low-density non-crystalline InGaZnO4 (mass density 5.53 g/cm³), O atom (bonded to 1 Ga and 2 Zn at 1.82 to 1.92 Å), no defects, quench #6 / HSE06 on r2SCAN geometries (remark: such values missed their lab check; a learned potential made the glass) / ¹⁷O C_Q -4.66 MHz